DFT results

[r²SCAN+rVV10] Hg2Ta3Se6 (P3m1): bulk elastic modulus = 39 GPa
[DFT-r2SCAN] Pt2SrSi (R-3m): logarithmic moment ω_log of the Eliashberg spectral function at the r2SCAN level = 12.4 meV, clean-limit London penetration depth (r2SCAN) = 40 nm, clean-limit coherence length (r2SCAN) = 487 nm, r2SCAN superconducting gap anisotropy on the Fermi surface = 39 %, λ⟨ω²⟩ (r2SCAN) = 172 meV²
[DFT-HSE06] TlRh2Zr2Li2Sb (I-42d): calculated VBM–CBM gap = 1.6 eV
[DFT-r2SCAN] Sn3Zn4O10 (C2/m): magnetization M = 0.0 Bohr magnetons per atom
[DFT-r2SCAN] Nb4As3N(11-22) surface (P63/mmc): WF = 4.2 eV
[r²SCANh] WUO6 (R-3) (remark: without LO-TO splitting): highest phonon wavenumber at q = 0 (without LO–TO splitting) = 981 cm^-1
[DFT-r2SCAN] FeMn2B4(101) surface (Immm): surface energy per unit area = 2.2 J/m²
[DFT-r2SCAN] InSnBi (I41md): logarithmic moment ω_log of the Eliashberg spectral function at the r2SCAN level = 6.1 meV, clean-limit London penetration depth (r2SCAN) = 45 nm, clean-limit coherence length (r2SCAN) = 132 nm, r2SCAN superconducting gap anisotropy on the Fermi surface = 38 %, λ⟨ω²⟩ (r2SCAN) = 65 meV²
[a model fitted to full electron-phonon transport (PBEsol, on bands fitted to HSE06's, with spin-orbit coupling)] zinc-blende GaP, carriers: holes: maximum p-type power factor (direction-averaged, from a model fitted to full matrix elements) = 25 μW/(cm K²)
[DFT-r2SCAN] Ti2PoO6(010) surface (Pnma): surface energy per unit area = 0.8 J/m²
[DFT-r2SCAN] Zn2Pt2Ir2WTi (P-4m2): elastic shear modulus = 93 GPa, Young's modulus = 247 GPa
[phonons at Γ and the response to a field (r²SCAN)] Mg2HgTe3 (P31), temperature: 900, bands: hse06, carriers: holes, doping: 19: total (electronic + ionic) dielectric constant passed to AMSET = 10.8, effective polar-mode energy Epo = 16 meV
[Boltzmann equation in r²SCAN, with Ca's mass set to 112] Mo2CaO4 (P-1), temperature: 300, mass of: Ca, mass: 112.0: off-diagonal share of the phonon thermal conductivity at 300 K from r2SCAN Boltzmann transport with one atomic species assigned a different mass = 1.11 %, four-phonon scattering fraction for heat-carrying modes at 300 K from the Boltzmann transport equation with r2SCAN and an altered atomic mass for one element = 3.0 %, Λ50 at 300 K (phonon BTE, r2SCAN, mass of one element changed) = 64.9 nm, κL along a at 300 K (BTE, r2SCAN, one element's mass modified) = 16.27 W/(m·K), r2SCAN lattice thermal conductivity κ_lat in the b direction at 300 K from the Boltzmann transport equation with one element's mass altered = 16.13 W/(m·K), κph ∥ c (300 K, phonon BTE, DFT-r2SCAN, modified mass for one element) = 12.18 W/(m·K)
[DFT-r2SCAN] CaYHf2N4 (P2/m): spectral width of the transparent region above the lowest plasmon frequency = 0.95 eV, photon-energy span of the hyperbolic band = 0.00 eV, metric chroma (C*) = 30, L* value = 32, colour coordinate a* = 2, b* component in CIE L*a*b* color space = -30
[DFT-r2SCAN] Pd2MnSc(101) surface (P4/mmm): surface energy per unit area = 1.6 J/m²
[DFT-r2SCAN] beta1-NiZn (P4/mmm): line resistivity at 8 nm linewidth and 300 K (square cross-section, r2SCAN) = 10.6 uOhm cm